Computed values

compound  symmetry  method  remark  highest phonon wavenumber at q = 0 (without LO–TO splitting) [cm-1]
trigonal TiWAlC  P-3m1  PET-OMat-S (machine-learned potential)  without LO-TO splitting  652
tetragonal Fe<sub>3</sub>SnCd<sub>2</sub>  P4/mmm  DFT (PBEsol)  without LO-TO splitting  214
monoclinic GaAlBSb<sub>3</sub>  Cm  PET-OMAD-S (machine-learned potential)  without LO-TO splitting  530
V2GaSi  P63/mmc  PET-OMAD-S (machine-learned potential)  without LO-TO splitting  469
Ag8Sn  I4/mmm  PET-OMAD-S (machine-learned potential)  without LO-TO splitting  151
tetragonal Ca<sub>3</sub>AsBrCl<sub>2</sub>  P4/mmm  DFT (PBEsol)  without LO-TO splitting  249
monoclinic Sr<sub>2</sub>RuAuZn<sub>6</sub>  C2/m  DFT (PBEsol)  without LO-TO splitting  316
orthorhombic Cu<sub>2</sub>CdSiO<sub>4</sub>  Ama2  MACE-MPA-0 (machine-learned potential)  without LO-TO splitting  873
monoclinic Y<sub>2</sub>Zr<sub>2</sub>Se<sub>3</sub>S<sub>3</sub>  Pm  MACE-MPA-0 (machine-learned potential)  without LO-TO splitting  293
triclinic C<sub>4</sub>H<sub>15</sub>B<sub>11</sub>Br<sub>6</sub>Pb  P-1  PET-MAD-S 1.6+D3(BJ) (machine-learned potential)  without LO-TO splitting  3191
tetragonal NbZrInAl  P4mm  DFT (PBEsol)  without LO-TO splitting  329
rhombohedral InBN<sub>2</sub>  R3m  optB88-vdW  without LO-TO splitting  1134